DFT results

crystal	space group	case	functional	remark	result
Nb₃TaO₁₀	P1	F_{O} (site 2 of 10), 1 in 20	DFT (r2SCAN)	-	length of lattice vector a 3.825 Å; unit-cell edge length b 6.787 Å; unit-cell edge length c 7.832 Å; average distance from the dopant site to its nearest neighbor 2.099 Å; change in average atomic volume -0.209 %
MnCaCsCl₆	C2	(100) slab, 10.4 Å film	hybrid DFT (HSE06)	-	computed band gap 1.98 eV
Zr₃C₂S	P6₃/mmc	Si_{C}, 1 in 16	HISS	-	average DOS within approximately ±0.4 eV of the Fermi level 0.173 states/eV per atom
Pb2Sn2SeTe3	R-3m	-	DFT (r2SCAN)	doubtful	hole effective mass m_h* harmonically averaged over directions 0.076 m_e
ZrHfAsP	P6̄m2	neutral V_{Hf}, 32-atom cell	hybrid DFT (HSE06)	-	average DOS within approximately ±0.4 eV of the Fermi level 0.304 states/eV per atom
Fe4Pd3Ni	C2/m	-	DFT (PBEsol)	-	average DOS within approximately ±0.2 eV of the Fermi level 0.851 states/eV per atom; electron spin polarization in an energy window around E_F -64.08 %; G_VRH 62.32 GPa; Young's modulus E in the Hill approximation 169.2 GPa; maximum atom-resolved spin moment 2.923 μB; ν (Hill average) 0.357
TaGa₂SbO₈	Cmmm	neutral V_{O} (next to 1 Ga, 1 Sb and 1 Ta), 24-atom cell, from the pure elements	DFT (PBEsol)	-	formation enthalpy 3.36 eV
Al₃AgCuSc	P6₃/mmc	-	DFT (PBEsol)	-	heat of formation -0.27 eV atom⁻¹